Calculated properties

According to DD-RSH-CAM, the point defect C_i in rhombohedral Sb2Te3 has a distance from the C atom to its nearest neighbour, Te (charge -2) of 2.11 Å.